Computed values

Q: What does r2SCAN meta-GGA give for a threefold-coordinated C atom (Si_3≡C•) near the interface of SiO2 on polar 4H-SiC faces (0.8 Å into the 4H-SiC from interface 2, the C face, (000-1), of 4H-SiC against SiO2, total charge 0, reaction: C-H + NH3 → C-NH2 + H2) (remark: one path at one site in one model; not checked against measurements)?
A: The forward barrier is 4.81 eV, the reverse barrier is 3.10 eV and the reaction energy (final less initial state) is 1.71 eV.

Task: estimate the HISS result for an O dangling bond with one Si back-bond near the SiO2/Si(111) interface (model 2) (0.7 Å into the amorphous SiO2 from interface 2, total charge 0, reaction: O-H → bare O + H in a nearby bond) (remark: one path at one site in one model; not checked against measurements).
Answer: forward barrier 3.16 eV, reverse barrier 0.86 eV and reaction energy (final less initial state) 2.29 eV